First-principles data

At the MACE-MPA-0+D3(BJ) (machine-learned potential) level, MnReS4 (manganese rhenium sulfide) in P-1 shows an atomic volume of 17.5 Å^3/atom. At the DFT-PBEsol level, HgGeO3 in R32 ((0001) in-plane biaxial strain of -2%) shows an atomic volume of 11.5 Å^3/atom.